Calculated properties

* TaS5 (P2_1/m, No. 11): r2SCAN+rVV10 bulk modulus 34 GPa
* Ca2LaBi5 (I4/mmm): r2SCAN+rVV10 bulk modulus 51 GPa
* Hf2Ni3Au (P4mm, No. 99): r2SCAN bulk modulus 173 GPa
* La2GeI2 (P-3m1, No. 164): r2SCAN+rVV10 bulk modulus 24 GPa